Simulation summary

Calculations on Tl2MnSnS4 (I-42m) with r²SCANh yield a mean atomic volume of 26 Å³ per atom.
With r²SCAN+D3(BJ), we obtain for NbW3S8 (R-3m) (remark: doubtful: the cell and its end members may not have kept one structure) a mixing enthalpy with respect to R-3m NbS2 and R-3m WS2 of -7.391 meV/atom.
With PBEsol, we obtain for AuPdSn (P4/nmm) a density of states N(E) averaged over approximately EF ± 0.2 eV of 0.452 states/eV per atom, a direction-averaged Drude plasma frequency of 6.451 eV, a basal-plane Drude plasma energy ħω_p of 6.243 eV, a bare c-axis plasma frequency ωp,c of 6.846 eV, a ρ × λ (directional average) of 10.52 10⁻¹⁶ Ω m² and a ρλ perpendicular to the c-axis of 10.99 10⁻¹⁶ Ω m².
Calculations on TlAuI2 (C2/m) (-1% uniaxial strain along [001]) with LDA yield a calculated Eg of 1.5 eV.
Calculations on cubic CsYbCl3 (+1.6% uniaxial strain along [110]) with PBEsol (remark: doubtful) yield a mean atomic volume of 30 Å³ per atom.
With PBEsol, we obtain for TiAuIn2 (P4/mmm) a θD from the mean sound velocity of 264.0 K.
With PET-OMAD-S (machine-learned potential), we obtain for Cs3Rb2CuSb2 (R-3m) (+1.5% shear strain between [0001] and [11-20]) an energy relative to the unstrained structure of 0.200 meV/atom and a shear stress of 0.096 GPa.
Calculations on Pb2HgSSe2 (Imm2) with HSE06 yield a mean atomic volume of 26 Å³ per atom.